MACE-MPA-0 (machine-learned potential) run on Zn2Cd2KAs3 (space group R-3m, no. 166), Se-for-As substitution (4-fold site), site fraction 1/12 finished: substitutional energy = -0.68 eV
MACE-MPA-0 (machine-learned potential) run on galena (lead monosulfide), Ru-for-Pb substitution, site fraction 1/16 finished: substitutional energy = 2.60 eV
r2SCAN run on LaFeSn3 (space group I4mm), (100) surface, 7.0 Å film (remark: doubtful: it includes the strain energy of another functional's geometry) finished: specific surface energy = 0.60 J m-2
r2SCAN+rVV10 run on MnO2 (space group Fd-3m), neutral O vacancy, 24-atom cell (remark: not the ground state) finished: calculated maximum gap around the Fermi energy = 0.855 eV, calculated electronic gap between occupied and empty levels = 0.127 eV [measured: undoped MnO2 (β): band gap 0.26 eV (thermal gap from intrinsic conduction, intrinsic conductivity vs temperature)]
HSE06 run on Zr5Rh4Cu (space group P4/mmm), (110) surface, 7.0 Å film (remark: doubtful: it includes the strain energy of another functional's geometry) finished: specific surface energy = 1.51 J m-2
vdW-DF2 run on LaCoPoO6 (space group P312), (11-20) surface, 10.4 Å film finished: net magnetization = 0.11 μ_B/atom
PBEsol+D3(BJ) run on Sb2S2Te (space group R3m, no. 160), two-dimensional (2D) nanosheet, 1-layer (remark: doubtful) finished: valence band maximum below the vacuum level = 4.86 eV
PBEsol run on Fe2BaH6 (space group P6/mmm, no. 191) finished: net magnetization = 0.53 μ_B/atom